Calculated properties

amorphous InGaZnO_x (In/Ga/Zn molar ratio 2/3/1), 36 Ga atoms, quenched sample no. 1, free of defects / r2SCAN (remark: not checked against measurements; a learned potential made the glass) / average initial-state Ga 1s binding energy shift of the 27 atoms coordinated by 4 O, relative to the average over all Ga atoms 0.02 eV / average initial-state Ga 1s binding energy shift of the 9 atoms coordinated by 5 O, relative to the average over all Ga atoms -0.06 eV
amorphous InGaZnO_x (In/Ga/Zn molar ratio 4/2/3), 16 Ga atoms, quenched sample no. 1, free of defects / r2SCAN (remark: not checked against measurements; a learned potential made the glass) / average initial-state Ga 1s binding energy shift of the 9 atoms coordinated by 4 O, relative to the average over all Ga atoms -0.05 eV / average initial-state Ga 1s binding energy shift of the 7 atoms coordinated by 5 O, relative to the average over all Ga atoms 0.06 eV
amorphous InGaZnO4 of low density (5.24 g/cm³), 24 Ga atoms, defect-free, quenched sample 2 / r2SCAN (remark: not checked against measurements; a learned potential made the glass) / average initial-state Ga 1s binding energy shift of the 20 atoms coordinated by 4 O, relative to the average over all Ga atoms 0.03 eV / average initial-state Ga 1s binding energy shift of the 4 atoms coordinated by 5 O, relative to the average over all Ga atoms -0.17 eV
amorphous In-Ga-Zn oxide (In:Ga:Zn = 1:4:1), 48 Ga atoms, defect-free, quenched sample 2 / r2SCAN (remark: not checked against measurements; a learned potential made the glass) / average initial-state Ga 1s binding energy shift of the 28 atoms coordinated by 4 O, relative to the average over all Ga atoms 0.01 eV / average initial-state Ga 1s binding energy shift of the 16 atoms coordinated by 5 O, relative to the average over all Ga atoms 0.04 eV / average initial-state Ga 1s binding energy shift of the 4 atoms coordinated by 6 O, relative to the average over all Ga atoms -0.23 eV
amorphous In-Ga-Zn oxide (In:Ga:Zn = 5:1:6), 6 Ga atoms, defect-free, quenched sample 3 / r2SCAN (remark: not checked against measurements; a learned potential made the glass) / average initial-state Ga 1s binding energy shift of the 5 atoms coordinated by 4 O, relative to the average over all Ga atoms -0.01 eV
amorphous InGaZnO_x (In/Ga/Zn molar ratio 1/2/1), 36 Ga atoms, quenched sample no. 4, free of defects / r2SCAN (remark: not checked against measurements; a learned potential made the glass) / average initial-state Ga 1s binding energy shift of the 25 atoms coordinated by 4 O, relative to the average over all Ga atoms 0.02 eV / average initial-state Ga 1s binding energy shift of the 11 atoms coordinated by 5 O, relative to the average over all Ga atoms -0.06 eV
amorphous InGaZnO_x (In/Ga/Zn molar ratio 2/2/1), 28 Ga atoms, quenched sample no. 6, free of defects / r2SCAN (remark: not checked against measurements; a learned potential made the glass) / average initial-state Ga 1s binding energy shift of the 19 atoms coordinated by 4 O, relative to the average over all Ga atoms 0.00 eV / average initial-state Ga 1s binding energy shift of the 9 atoms coordinated by 5 O, relative to the average over all Ga atoms 0.00 eV